Simulation summary

HSE06 gives an interstitial Na atom (Na(i)) in monoclinic zirconium oxide in P21/c, monoclinic (atoms exchanged with reservoirs of the pure elements) (remark: a lower state may be missing; not checked against measurements) a ΔHf (EF = E_VBM + Eg/2) of 0.84 eV, a favoured charge state with the Fermi energy at the middle of the band gap of 1 e, a defect formation energy of the +1 charge state for EF at the valence band edge of -1.79 eV and a defect formation energy of the 0 charge state for EF at the valence band edge of 3.23 eV. r2SCAN with HSE06 band edges predicts that Zr at the Mg position (Zr(Mg)) in ordered Mg0.125Zn0.875Se in F-43m, cubic (ordered compound, μi set to the pure elements) (remark: not checked against measurements) has a ΔHf (EF = E_VBM + Eg/2) of 0.93 eV and a favoured charge state with the Fermi energy at the middle of the band gap of 2 e. HSE06 gives K at the Ge position (K(Ge)) in zinc-blende Ge0.5Si0.5 in F-43m, cubic (atoms exchanged with reservoirs of the pure elements) (remark: not converged with the cell's size; not checked against measurements) a ΔHf (EF = E_VBM + Eg/2) of 5.08 eV, a favoured charge state with the Fermi energy at the middle of the band gap of -1 e and a defect formation energy of the -1 charge state for EF at the valence band edge of 5.63 eV. HSE06 gives Cu-site Er in red copper oxide in Pn-3m (using elemental reference phases for the atomic chemical potentials) (remark: the guest's 4f shell is frozen; not checked against measurements) a ΔHf (EF = E_VBM + Eg/2) of -2.34 eV, a favoured charge state with the Fermi energy at the middle of the band gap of 2 e, a defect formation energy of the +2 charge state for EF at the valence band edge of -4.38 eV, a defect formation energy of the +1 charge state for EF at the valence band edge of -3.18 eV and a defect formation energy of the 0 charge state for EF at the valence band edge of -1.63 eV. HSE06 predicts that an interstitial Zn atom (Zn(i)) in B1 magnesium monoxide (atoms exchanged with reservoirs of the pure elements) (remark: a lower state may be missing; not checked against measurements) has a ΔHf (EF = E_VBM + Eg/2) of 7.18 eV, a favoured charge state with the Fermi energy at the middle of the band gap of 2 e, a defect formation energy of the +2 charge state for EF at the valence band edge of 0.64 eV, a defect formation energy of the +1 charge state for EF at the valence band edge of 5.71 eV and a defect formation energy of the 0 charge state for EF at the valence band edge of 11.00 eV. HSE06 predicts that interstitial Na in tetragonal PbTiO3 in P4mm (with the pure elements as reservoirs) (remark: a lower state may be missing; not checked against measurements) has a ΔHf (EF = E_VBM + Eg/2) of 0.61 eV, a favoured charge state with the Fermi energy at the middle of the band gap of 1 e and a defect formation energy of the +1 charge state for EF at the valence band edge of -0.96 eV. rev-vdW-DF2 with HSE06 band edges predicts that B at the Al position (B(Al)) in ordered In0.75Al0.25As in P-43m, cubic (ordered compound, μi set to the pure elements) (remark: not checked against measurements) has a ΔHf (EF = E_VBM + Eg/2) of 2.00 eV and a favoured charge state with the Fermi energy at the middle of the band gap of 0.00 e. HSE06 gives N at the Te position (N(Te)) in rhombohedral antimony tritelluride in R-3m, rhombohedral (6c Wyckoff site, 3 Sb neighbors at an average of 3.00 Å, chemical potentials referenced to the elemental phases (Δμi = 0)) (remark: an unsure finite-size correction; not checked against measurements) a ΔHf (EF = E_VBM + Eg/2) of 2.15 eV, a favoured charge state with the Fermi energy at the middle of the band gap of -1 e and a defect formation energy of the -1 charge state for EF at the valence band edge of 2.37 eV. HSE06 predicts that an interstitial Si atom (Si(i)) in cubic dysprosium(III) oxide (atoms exchanged with reservoirs of the pure elements) (remark: a lower state may be missing; the guest's 4f shell is frozen; not checked against measurements) has a ΔHf (EF = E_VBM + Eg/2) of 0.42 eV, a favoured charge state with the Fermi energy at the middle of the band gap of 4 e, a defect formation energy of the +4 charge state for EF at the valence band edge of -10.52 eV, a defect formation energy of the +2 charge state for EF at the valence band edge of -3.80 eV and a defect formation energy of the 0 charge state for EF at the valence band edge of 4.74 eV. r2SCAN+rVV10 with HSE06 band edges gives an interstitial Fe atom (Fe(i)) in rhombohedral molybdenum(IV) sulfide (atoms exchanged with reservoirs of the pure elements) (remark: a lower state may be missing; not checked against measurements) a ΔHf (EF = E_VBM + Eg/2) of 1.30 eV and a favoured charge state with the Fermi energy at the middle of the band gap of 1 e. r2SCAN with HSE06 band edges predicts that As on Zn's site in wurtzite ZnO in P63mc (with the pure elements as reservoirs) (remark: an unsure finite-size correction; not checked against measurements) has a ΔHf (EF = E_VBM + Eg/2) of 1.22 eV and a favoured charge state with the Fermi energy at the middle of the band gap of 3 e. HSE06 gives Y on Zn's site in zinc-blende ZnSe in F-43m (with the pure elements as reservoirs) (remark: a hybrid suits this metal reservoir poorly; not checked against measurements) a ΔHf (EF = E_VBM + Eg/2) of -1.72 eV, a favoured charge state with the Fermi energy at the middle of the band gap of 1 e and a defect formation energy of the +1 charge state for EF at the valence band edge of -2.93 eV. r2SCAN with HSE06 band edges gives an interstitial Na atom (Na(i)) in cubic strontium titanium oxide in Pm-3m, cubic (atoms exchanged with reservoirs of the pure elements) (remark: a lower state may be missing; not checked against measurements) a ΔHf (EF = E_VBM + Eg/2) of 1.61 eV and a favoured charge state with the Fermi energy at the middle of the band gap of 1 e. rev-vdW-DF2 with HSE06 band edges gives Fe at the Ge position (Fe(Ge)) in ordered Ge0.25Si0.75 in P-4m2, tetragonal (ordered compound, μi set to the pure elements) (remark: not checked against measurements) a ΔHf (EF = E_VBM + Eg/2) of 1.70 eV and a favoured charge state with the Fermi energy at the middle of the band gap of 0.00 e. r2SCAN with HSE06 band edges predicts that Ti on Ga's site in GaAl7N8 in Cm (an ordered alloy, with the pure elements as reservoirs) (remark: not checked against measurements) has a ΔHf (EF = E_VBM + Eg/2) of -1.66 eV and a favoured charge state with the Fermi energy at the middle of the band gap of 1 e. rev-vdW-DF2 with HSE06 band edges predicts that B at the Ta position (B(Ta)) in ferroelectric lithium metatantalate in R3c, rhombohedral (atoms exchanged with reservoirs of the pure elements) (remark: not checked against measurements) has a ΔHf (EF = E_VBM + Eg/2) of 5.31 eV and a favoured charge state with the Fermi energy at the middle of the band gap of -2 e. HSE06 gives an interstitial N atom (N(i)) in orthorhombic germanium(II) selenide (atoms exchanged with reservoirs of the pure elements) (remark: a lower state may be missing; not checked against measurements) a ΔHf (EF = E_VBM + Eg/2) of 2.17 eV, a favoured charge state with the Fermi energy at the middle of the band gap of -1 e, a defect formation energy of the +1 charge state for EF at the valence band edge of 2.46 eV, a defect formation energy of the -1 charge state for EF at the valence band edge of 2.85 eV and a defect formation energy of the -3 charge state for EF at the valence band edge of 5.28 eV. HSE06 predicts that C on Al's site in alpha-AlF3 in R-3c (with the pure elements as reservoirs) (remark: not checked against measurements) has a ΔHf (EF = E_VBM + Eg/2) of 13.24 eV, a favoured charge state with the Fermi energy at the middle of the band gap of 1 e, a defect formation energy of the +1 charge state for EF at the valence band edge of 7.97 eV, a defect formation energy of the 0 charge state for EF at the valence band edge of 14.27 eV, a defect formation energy of the -1 charge state for EF at the valence band edge of 20.67 eV and a defect formation energy of the -2 charge state for EF at the valence band edge of 28.81 eV. r2SCAN with HSE06 band edges gives Ti at the Ga position (Ti(Ga)) in 3C-gallium monophosphide (atoms exchanged with reservoirs of the pure elements) (remark: not checked against measurements) a ΔHf (EF = E_VBM + Eg/2) of 0.42 eV and a favoured charge state with the Fermi energy at the middle of the band gap of 0.00 e. rev-vdW-DF2 with HSE06 band edges predicts that Pb at a substitutional site (Pb(Ge)) in α-germanium (atoms exchanged with reservoirs of the pure elements) (remark: an unsure finite-size correction; not checked against measurements) has a ΔHf (EF = E_VBM + Eg/2) of 1.22 eV and a favoured charge state with the Fermi energy at the middle of the band gap of 0.00 e. rev-vdW-DF2 with HSE06 band edges gives Gd on Ge's site in cristobalite-like GeSe2 in I-42d (with the pure elements as reservoirs) (remark: not converged with the cell's size; the guest's 4f shell is frozen; not checked against measurements) a ΔHf (EF = E_VBM + Eg/2) of -2.31 eV and a favoured charge state with the Fermi energy at the middle of the band gap of -1 e. HSE06 gives an interstitial P atom (P(i)) in zinc telluride in F-43m, cubic (atoms exchanged with reservoirs of the pure elements) (remark: a lower state may be missing; not checked against measurements) a ΔHf (EF = E_VBM + Eg/2) of 3.11 eV, a favoured charge state with the Fermi energy at the middle of the band gap of -1 e, a defect formation energy of the +1 charge state for EF at the valence band edge of 2.32 eV and a defect formation energy of the -1 charge state for EF at the valence band edge of 4.27 eV. r2SCAN+rVV10 with HSE06 band edges predicts that an interstitial As atom (As(i)) in cubic gallium(III) antimonide (atoms exchanged with reservoirs of the pure elements) (remark: an unsure finite-size correction; a lower state may be missing; not checked against measurements) has a ΔHf (EF = E_VBM + Eg/2) of 2.78 eV and a favoured charge state with the Fermi energy at the middle of the band gap of 1 e. r2SCAN with HSE06 band edges gives N on C's site in 3C-SiC in F-43m (with the pure elements as reservoirs) (remark: not checked against measurements) a ΔHf (EF = E_VBM + Eg/2) of -1.77 eV and a favoured charge state with the Fermi energy at the middle of the band gap of 1 e.